Simulation summary

formula	symmetry	method	net magnetization [μ_B/atom]
V3Zr3C5N	P4/mmm	PBEsol	0.03